DFT results

With HSE06 + SOC, we obtain for electrons in the conduction band of orthorhombic TiSrSi2O7 [Cmcm, orthorhombic] a thermopower at 300 K for a doping level of 1e+18 cm⁻³ of -722 uV/K, a thermopower at 300 K for a doping level of 1e+19 cm⁻³ of -523 uV/K, a thermopower at 300 K for a doping level of 1e+20 cm⁻³ of -327 uV/K and a thermopower at 300 K for a doping level of 1e+21 cm⁻³ of -147 uV/K.

With r2SCAN + SOC, we obtain for electrons in the conduction band of monoclinic SnPdS3 [C2/m, monoclinic] a thermopower at 900 K for a doping level of 1e+18 cm⁻³ of -636 uV/K, a thermopower at 900 K for a doping level of 1e+19 cm⁻³ of -448 uV/K, a thermopower at 900 K for a doping level of 1e+20 cm⁻³ of -259 uV/K and a thermopower at 900 K for a doping level of 1e+21 cm⁻³ of -120 uV/K.

Calculations on tetragonal GaCd2AgS4 [I-42m, tetragonal] with r2SCAN yield a one-dimensional r.m.s. amplitude of vibration of silver atoms at 0 K of 0.055 Å, a one-dimensional r.m.s. amplitude of vibration of cadmium atoms at 0 K of 0.047 Å, a one-dimensional r.m.s. amplitude of vibration of gallium atoms at 0 K of 0.044 Å and a one-dimensional r.m.s. amplitude of vibration of sulfur atoms at 0 K of 0.053 Å.

Calculations on orthorhombic MoVAlO7 [Pnma, orthorhombic] with r2SCAN yield a specific heat capacity at constant volume cV (T = 298 K) of 0.608 J g⁻¹ K⁻¹.

Calculations on hole carriers in monoclinic Pd2P2O7 [C2/c, monoclinic] with HSE06 + SOC (remark: The holes are so heavy that they may hop rather than move in bands, which the calculation assumes) yield a thermopower at 600 K for a doping level of 1e+18 cm⁻³ of 820 uV/K, a thermopower at 600 K for a doping level of 1e+19 cm⁻³ of 622 uV/K, a thermopower at 600 K for a doping level of 1e+20 cm⁻³ of 423 uV/K and a thermopower at 600 K for a doping level of 1e+21 cm⁻³ of 222 uV/K.

With HSE06 + SOC, we obtain for electrons in the conduction band of cubic FeSr2H6 [Fm-3m, cubic] a thermopower at 300 K for a doping level of 1e+18 cm⁻³ of -650 uV/K, a thermopower at 300 K for a doping level of 1e+19 cm⁻³ of -452 uV/K, a thermopower at 300 K for a doping level of 1e+20 cm⁻³ of -259 uV/K and a thermopower at 300 K for a doping level of 1e+21 cm⁻³ of -101 uV/K.

With r2SCAN, we obtain for orthorhombic Zn3LaGe [Cmcm, orthorhombic] an electron-phonon coupling parameter λep of 0.38, a relative contribution of the three lowest phonon branches to λ of 26 %, a superconducting Tc of 0.14 K, a Tc (anisotropic) of 0.15 K, a Tc^McMillan of 0.17 K and a superconducting transition temperature from the Allen–Dynes formula of 0.17 K.

Calculations on Be2GeSiAs4 [I-4] with r2SCAN + SOC (remark: The undoped crystal's own electrons and holes change the coefficient by 10 μV/K or more up to 10¹⁸ per cm³ at 900 K, and the second set's often at heavier doping and lower temperature too. Those values hang on the gap, and on giving electrons and holes the same relaxation time. r2SCAN usually makes a gap too narrow. HSE06 gives these bands a gap of 1.15 eV) yield an undoped thermopower at 600 K with ∇T along a of -11 uV/K, an undoped thermopower at 900 K with ∇T along a of 34 uV/K, an intrinsic Seebeck coefficient along the c axis at 600 K of 133 uV/K and an intrinsic Seebeck coefficient along the c axis at 900 K of 153 uV/K.

Calculations on K5Pr4Si4O16F [I-4] (at 600 K) with r2SCAN yield a phonon frequency below which 50% of the heat is carried for a grain size of 100 nm of 54 cm⁻¹ and a phonon frequency below which 90% of the heat is carried for a grain size of 100 nm of 174 cm⁻¹.

Calculations on tetragonal CrFeMgO4 [P4122, tetragonal] with r2SCAN+U yield an average phonon frequency of the Mg atoms of 346 cm⁻¹, an average phonon frequency of the Fe atoms of 246 cm⁻¹, an average phonon frequency of the Cr atoms of 318 cm⁻¹ and an average phonon frequency of the O atoms of 464 cm⁻¹.

With HSE06 + SOC, we obtain for hole carriers in orthorhombic AlZn2O2N [Cmc21, orthorhombic] a peak thermoelectric power factor per relaxation time at 300 K for a thermopower magnitude of 100 μV/K or more of 8.0 ×10¹⁰ W/(m K² s).

With r2SCAN, we obtain for BaTi(PO4)2 [C2/m] (remark: has imaginary modes) a lowest phonon frequency ω_min (imaginary shown as negative) of -17 cm⁻¹ and a high-frequency edge of the phonon DOS of 1186 cm⁻¹.